Formula, Space group, Case, Theory, DOS within ~0.4 eV of E_F [states/eV per atom]
B2 PdCu, -, -, PBEsol+SOC, 1.075
Ti2Ag, I4/mmm, "Sb substituting for Ti, 1 in 18", BEEF-vdW, 0.884